LiAlCl4 (P-4m2)
functional: LDA (VWN)
calculated band gap E_g: 1.64 eV

strontiofluorite (SrF₂), -2% biaxial strain parallel to (110)
functional: GW (G0W0 from PBE)
calculated band gap E_g: 10.23 eV